Calculated properties

Cl atom adsorbed on the surface of a freestanding 1T-SnSe2 monolayer | HSE06 | most stable charge with Fermi level in mid gap: 1 e | highest stable charge: 1 e | lowest stable charge: -1 e
an adlayer of Cp on Ni/Si-terminated NiSi(111), 1.16 nm² cell | RPBE//rev-vdW-DF2 (remark: not checked against measurements; the surface itself rearranges) | mean formation energy per adsorbate (3.5 per nm², against CH4(g) and H2(g)): 6.64 eV | mean formation energy per adsorbate (4.3 per nm², against CH4(g) and H2(g)): 6.97 eV
dissociative electron ionisation of an isolated BiI2 molecule giving neutral BiI, I⁺ and 2 outgoing electrons | B2GP-PLYP-D3(BJ)//ωB97X-D3(BJ) (remark: not checked against measurements) | thermochemical threshold energy at 0 K: 12.03 eV
amorphous gallium zinc oxide with an atomic Ga:Zn ratio of 5:1, Ga atom (bonded to 4 O; 3.59 Å from the defect) at an O vacancy holding one H (charge +1; as H on metal; the missing O was bonded to 3 Ga; nearest metals Ga at 2.0 Å, Ga at 2.4 Å, Ga at 2.5 Å, Ga at 3.1 Å and Zn at 3.5 Å) | LAK on r²SCAN geometries (remark: such values missed their lab check; a learned potential made the glass) | quadrupole coupling C_Q of ⁷¹Ga: -16.9 MHz
gaseous InEt2(hmds), name: (bis(trimethylsilyl)amido)diethylindium (INCA-1) | PBE0-D3(BJ)//ωB97X-D3(BJ) (remark: not checked against measurements) | vertical ionization energy: 7.54 eV | adiabatic ionization energy: 7.19 eV | adiabatic electron affinity: 0.65 eV | anion vertical detachment energy: 1.61 eV
OZn, Rh incorporated on the Zn sublattice (Rh_Zn), net spin 1 μB at charge +2 and 2 μB at charge +1 | HSE06 | transition level above valence band (+2/+1): 0.76 eV | transition level below conduction band (+2/+1): 1.78 eV
SiBrI on Si-terminated tetragonal MoSi2(112) | rev-vdW-DF2 | shortest bond from adsorbate Si to surface Si: 2.28 Å | shortest bond from adsorbate Si to surface Mo: 2.54 Å | Br-Si bond length within the adsorbate: 2.27 Å | Si-I bond length within the adsorbate: 2.51 Å
SiF2I2(ads) → SiF2I(ads) + I(ads) on Ni-terminated δ-Ni2Si(100) (axes b < a < c) | harmonic transition-state theory on r²SCAN+rVV10//rev-vdW-DF2 (remark: the same calculation in rev-vdW-DF2 missed its lab check on barriers; a bond is so stretched that an adsorbate may be little more than its pieces) | log10 of the backward rate constant in s⁻¹ (300 °C, per site at unit coverages): -8.2
InGaZnO4 in the amorphous phase, O atom (bonded to 1 In and 2 Ga; 2.51 Å from the defect) at an O vacancy (charge 0; the missing O was bonded to 3 In and 1 Ga; nearest metals In at 1.9 Å, In at 2.0 Å, In at 2.5 Å, Ga at 2.5 Å and Ga at 2.9 Å) | r²SCAN (remark: not checked against measurements; a learned potential made the glass; with the core hole its sign may differ) | initial-state O 1s binding-energy shift (relative to its element's mean in the defect-free film): 0.43 eV | initial-state O 1s binding-energy shift (relative to the same atom without the defect): 0.23 eV
gaseous SiH3(NC4H8), name: (pyrrolidino)silane | ωB97M-V//ωB97X-D3(BJ) | N 2p share of the orbital emptied by vertical ionization: 68 % | H 1s share of the orbital emptied by vertical ionization: 24 % | C 2p share of the orbital emptied by vertical ionization: 5 % | root-mean-square radius of the orbital emptied by vertical ionization: 1.6 Å
an adatom of Au on free-standing monolayer 1T-HfS2 | r²SCAN+rVV10 (remark: depends on the cell's size; not checked against measurements) | binding energy of the free neutral atom to the sheet (positive if bound): 1.34 eV
gaseous Zr(OMe)4(CO)⁺, doublet, cation of: carbonyltetramethoxozirconium | ωB97X-D3(BJ) | Hirshfeld charge on the Zr atom: 0.82 e | least positive Hirshfeld charge on one methoxo ligand: -0.12 e | most positive Hirshfeld charge on one methoxo ligand: 0.32 e | Hirshfeld charge on the carbonyl ligand: 0.24 e | Hirshfeld spin population on the Zr atom: 0.00 | lowest Hirshfeld spin population on one methoxo ligand: 0.02